Calculations on a bromine-on-sulfur substitution (Br_S) in CuBSSe (Cc) (1 in 10) with r2SCAN yield a calculated largest energy gap near the Fermi level of 0.815 eV and a calculated HOMO-LUMO gap of 0.461 eV.

With LDA, we obtain for a neutral hydrogen interstitial (Hᵢ) in Zn₅Cd₂S₇ (R3m) (42-atom cell, from the pure elements) (remark: doubtful: it includes the strain energy of another functional's geometry) an E_f of 1.84 eV.

With r2SCAN, we obtain for SrBaO₂ (Cmmm) (remark: doubtful: the cell and its end members may not have kept one structure) a ΔH_mix relative to BaO (P42/mnm) and SrO (P42/mnm) of 5.757 meV atom⁻¹.

Calculations on Po₂SO₃ (Pn3̄m) with r2SCAN yield a mh* (harmonic average over directions) of 0.915 m_e.

With r2SCAN, we obtain for WVO₅ (P4/n) a largest single-site spin moment (m_max) of 0.972 μ_B and a median optical excitation energy of 6.332 eV.

With r2SCAN, we obtain for a (101)-oriented surface of Al₃FeMn₂ (P4/mmm) (8.1 Å film) (remark: doubtful) a work function φ of 4.06 eV.

With r2SCAN, we obtain for a neutral platinum-site vacancy (V_Pt) in PdPt (P6̄m2) (36-atom cell) an average nearest-neighbor outward relaxation at the defect site of -0.063 Å and a largest displacement of a host atom of 0.076 Å.

With HLE17, we obtain for a nanosheet of MoSnPtS₆ (P312) (3 layers) an electron affinity χ of 7.12 eV.

Calculations on As substituting for Ge in Mn3Cu4Ge2 (P-62m) (1 in 6) with PBEsol yield a density of electronic states g(E) within roughly 0.4 eV on either side of the Fermi level of 0.600 states/eV per atom, a spin polarisation near the Fermi level of -28.90 % and a largest single-site spin moment (m_max) of 3.055 μ_B.

With HSE06, we obtain for a (110)-oriented surface of AlCuRh₂ (Fm3̄m) (10.4 Å film) a work function φ of 4.91 eV.

With HSE06, we obtain for a neutral sulfur-site vacancy (V_S) (site 4 of 4) in Pb₇S₄Se₃ (P1) (28-atom cell) a calculated HOMO-LUMO gap of 0.000 eV.

Calculations on a (001)-oriented surface of In₂Hf (I4₁/amd) (20.1 Å film) with PBEsol yield a work function φ of 3.94 eV.

Calculations on AgBaO₂ (P4/mmm) with r2SCAN yield an a-axis length of 4.275 Å and a lattice parameter c of 3.663 Å.

Calculations on a (112̄0)-oriented surface of Zn₂RhBa (R3m) (8.7 Å film) with SG4 yield a work function φ of 2.92 eV.

With r2SCAN, we obtain for the (010) surface of ZnVO3 (Cmcm) (5.1 Å film) an ionization energy of 5.65 eV.

Calculations on SnTiSr₂O₆ (Fm3̄m) with LDA yield a bulk elastic modulus of 186 GPa.

With rMS-RPBEl, we obtain for a (001)-oriented surface of H₂InPO₅ (P1̄) (13.0 Å film) (remark: doubtful: it includes the strain energy of another functional's geometry) a surface energy per unit area of 0.11 J m-2.

With PET-MAD-S 1.6 (machine-learned potential), we obtain for the (100) surface of TiRh2Al (I4/mmm) (4.1 Å film) a surface energy per unit area of 2.13 J m-2.

With PBEsol, we obtain for a (100)-oriented surface of AlZn₂Cu₅ (I4/mmm) (3.7 Å film) (remark: doubtful) a density of electronic states g(E) within roughly 0.2 eV on either side of the Fermi level of 0.349 states/eV per atom.

With r2SCAN+rVV10, we obtain for a (110)-oriented surface of Ga₅CuCo₄ (P4/mmm) (8.0 Å film) a net magnetic moment μ of 0.32 μB/atom.

With N12-SX, we obtain for a (010)-oriented surface of Nb₂Mg₂O₇ (C2/m) (4.4 Å film) a calculated Eg (direct) of 5.455 eV.

With r2SCAN, we obtain for Hf substituting for Zn in chalcopyrite ZnSnP2 (I-42d) (1 in 8) an a-axis length of 5.691 Å, a lattice parameter c of 11.41 Å, an average nearest-neighbor distance at the 4-coordinate dopant site of 2.485 Å and a relative variation of the volume per atom of 2.212 %.

With MS-PBEl, we obtain for a gold-on-platinum substitution (Au_Pt) (4-fold site) in Ga₄ZnPt₃Y₂ (C222) (1 in 9) a density of electronic states g(E) within roughly 0.4 eV on either side of the Fermi level of 0.476 states/eV per atom.

Calculations on an indium-on-magnesium substitution (In_Mg) in ZnAu₃Sc₂Mg₂ (P4̄m2) (1 in 8) with PBEsol yield a density of electronic states g(E) within roughly 0.4 eV on either side of the Fermi level of 0.472 states/eV per atom.